Calculated properties

| crystal | space group | system | method | result |
|---|---|---|---|---|
| InAl2B2N5 | Imm2 | -1.5% uniaxial strain along [001] | HSE06 | longest distance from N to its first shell of neighbours 2.088 Å; mean transverse strain 0.483 % |
| InAl3N4 | Pm | -2% biaxial strain in the (010) plane | r2SCAN | longest distance from N to its first shell of neighbours 2.138 Å; strain normal to the (010) plane 1.466 % |
| ScGaAl2N4 | Pm | -0.5% biaxial strain in the (100) plane | r2SCAN | longest distance from N to its first shell of neighbours 2.128 Å; strain normal to the (100) plane 0.447 % |
| γ-P3N5 | Imm2 | at 16 GPa | r2SCAN | longest distance from N to its first shell of neighbours 1.718 Å; change in volume -9.486 % |